Simulation summary

CaLa2TiO6 (space group R-3) by r2SCAN meta-GGA -> computed smallest direct gap 3.792 eV
rhombohedral W2MoN3 (space group R3), (0001) in-plane biaxial strain of +1.6% by PET-MAD-S 1.6 (machine-learned potential) -> volume 12.1 Å³/atom
monoclinic Al3B5As8 (space group Pm) by DFT-LDA -> energy of formation 0.11 eV/atom
TaWCrC (space group P-6m2) by DFT-LDA -> energy of formation 0.06 eV/atom
tetragonal BaBiS2F (space group P4/nmm) by PBEsol+D3(BJ) -> hole mass (harmonic mean over directions) 0.703 m_e
AlB5N6 (space group R32), +1% biaxial strain in the (0001) plane by PBE+D3(BJ) -> hole mass (harmonic mean over directions) 1.019 m_e, energy relative to the unstrained cell 5.700 meV/atom, mean in-plane stress, positive in tension 9.489 GPa
ScInN2 (space group Pmn21), +1.6% uniaxial strain along [001] by r2SCAN meta-GGA -> static permittivity 11.8
HfZr3O8 (space group P-4m2) by DFT (PBE) -> energy of formation -3.44 eV/atom
rhombohedral MgCdS2 (space group R-3m) by r2SCAN+D3(BJ) -> computed band gap 1.96 eV
Si9Ge3N16 (space group P1), -1.5% biaxial strain in the (100) plane by DFT (PBE) -> energy relative to the unstrained cell 6.835 meV/atom, mean in-plane stress, positive in tension -6.580 GPa
TiSiN2O (space group Cc), +2.4% biaxial strain in the (010) plane by TPSS -> computed smallest direct gap 2.521 eV
Sr4MoFe3O12 (space group P4/mmm), +1.5% uniaxial strain along [100] by DFT (PBEsol) (remark: doubtful) -> energy relative to the unstrained cell 1.483 meV/atom
cubic HfCo2 (space group Fd-3m) by r2SCAN meta-GGA -> density of states within about 0.2 eV of the Fermi level 1.317 states/eV per atom
B3AlN2As2 (space group P3m1) by DFT-LDA -> density of states within about 0.2 eV of the Fermi level 0.029 states/eV per atom
C (space group Fmmm), +3% shear strain between [010] and [001] by DFT-LDA -> energy relative to the unstrained cell -0.103 meV/atom, shear stress -0.136 GPa
monoclinic Ga2AlInAsBi3 (space group Cm) by DFT (PBEsol) (remark: doubtful) -> density of states within about 0.2 eV of the Fermi level 0.075 states/eV per atom